ωB97M-V//r²SCAN+rVV10 run on amorphous SiO2 with 4.1 OH/nm², reaction O-H* + O-Sb(OEt)2* → (O)2Sb(OEt)* + EtOH (later ligand exchange; following O-H* + Sb(OEt)3 → O-Sb(OEt)2* + EtOH; the grafted Sb is bonded to one O of the surface), cell cross-section 1.45 nm² parallel to the surface (remark: not checked against measurements; one patch of a glass that a learned potential made) finished: E_rxn to fully separated products = 0.77 eV, surface reaction energy excluding product desorption = 0.66 eV, energy cost of desorbing the gaseous product from the surface = 0.12 eV
optB88-vdW//rev-vdW-DF2 run on cyclo[C(CH2CH3)(SiH3)CHCHCHCH]* → cyclo[C(CH2CH3)(SiH2)CHCHCHCH]* + H* on Co/Si-terminated CoSi2(110) (remark: not checked against measurements) finished: energy of reaction with all species adsorbed separately = -0.72 eV
r²SCAN+rVV10//rev-vdW-DF2 run on surface reaction cyclo[CH(SiI)CHCHCHCH]* → cyclo[CH(Si)CHCHCHCH]* + I* over the Si-terminated (210) facet of HfSi (axes b < c < a) (remark: not checked against measurements) finished: energy of reaction with all species adsorbed separately = 0.27 eV
rev-vdW-DF2//r²SCAN+rVV10 run on bare a-HfO2, ligand transfer O* + BF3 → O-BF2* + F*, which hands F to a top Hf atom (originally bonded to 5 O), simulation cell with a 1.19 nm² cross-section parallel to the surface (remark: not checked against measurements; one patch of a glass that a learned potential made) finished: E(product) − E(separated reactants) = -2.43 eV, energy change of reaction from isolated reactants to product, best site found = -3.04 eV
RPBE//r²SCAN+rVV10 run on bare MgO(100), ligand transfer O* + Hacnac → O-H* + acnac* (acnac = 4-iminopent-2-en-2-olate), which hands acnac to a top Mg atom (originally bonded to 5 O), 1.41 nm² cell (remark: not checked against measurements; the ligand ends on another atom) finished: E(product) − E(separated reactants) = 0.35 eV
RPBE//rev-vdW-DF2 run on Si2H6_ads + Cl_ads → SiH3SiH2_ads + HCl_ads on the NiSi(010) surface (axes b < a < c) terminated by both Ni and Si (remark: not checked against measurements; an adsorbate has partly split) finished: energy of reaction with all species adsorbed separately = 0.83 eV
optB88-vdW//rev-vdW-DF2 run on Al(N(CH3)2)(Me-amd)* → Al(N(CH3)2)* + Me-amd* on the Al/Ru-terminated RuAl(110) surface, Me-amd: N,N'-dimethylacetamidinate (remark: this method puts whole depositions too far uphill) finished: energy of reaction with all species adsorbed separately = 0.44 eV
optB88-vdW//rev-vdW-DF2 run on the reaction Al(N(CH3)2)2* → Al(N(CH3)2)* + N(CH3)2* on Al/Co-terminated CoAl(110) precovered with 14.3 Al per nm², 0.91 nm² cell (remark: this method puts whole depositions too far uphill) finished: energy of reaction with all species adsorbed separately = 0.28 eV
r²SCAN+rVV10//rev-vdW-DF2 run on reaction SiCl* → Cl* + Si* on Ni-terminated δ-Ni2Si(100) (axes b < a < c) precovered with 15.3 Si per nm², 1.05 nm² of surface per periodic cell (remark: not checked against measurements; the surface itself rearranges) finished: energy of reaction with all species adsorbed separately = -0.15 eV
rev-vdW-DF2//r²SCAN+rVV10 run on amorphous Si3N4 with 4.3 NH2 and 4.3 NH per nm², etch step (*N)2(*NH)SiF + HF(g) → (*N)(*NH)SiF2 + *NH (HF breaking the Si-N back bond (to *N)), at the Si that starts bonded to F at 1.61, N at 1.70, N at 1.78 and N at 1.82 Å, whose 1.78 Å bond breaks, 1.16 nm² cell (remark: not checked against measurements; its edge-sharing tetrahedra may be unusually reactive; one patch of a glass that a learned potential made; one site of one small amorphous model; the surface is metastable, as it has a lower form) finished: E(product) − E(separated reactants) = -1.10 eV
RPBE//r²SCAN+rVV10 run on H/4H-SiC(000-1) at a coverage of one H on every surface C site, etch step (*Si)CH3 + H(g) → *Si• + CH4(g) (H• breaking the last C-Si back bond, from the C side; once the site has reacted with 2 H2), computational cell spanning 0.98 nm² in the surface plane (remark: not checked against measurements; may include the relief of strain in an etched pit; on the hexagonally stacked one of this polytype's two terraces) finished: ΔE (separated reactants → separated products) = -3.12 eV, energy of the adsorbed products relative to the separated reactants = -3.00 eV, energy required to desorb the volatile reaction product = -0.12 eV
r²SCAN on r²SCAN+rVV10 geometries run on non-crystalline SiBCN with 8 atom % H (represented by Si28B24N54C8H10), reaction B-N + HBr → B-Br + H-N of one molecule with one B-N bond, at one 1.47 Å bond selected for low product energy, attacked B coordinated by 3 N, leaving N by 3 B, B–N–B angles of 96° and 118° to the breaking bond (remark: the same calculation in r2SCAN+rVV10 missed its lab check on reaction energies; the glass is a bond-switching model; this glass's gap and easiest reactions may be those of defects; the attacked bond doesn't fully break) finished: overall reaction energy from the free gas molecule and guest-free glass to the product (negative if downhill) = -1.54 eV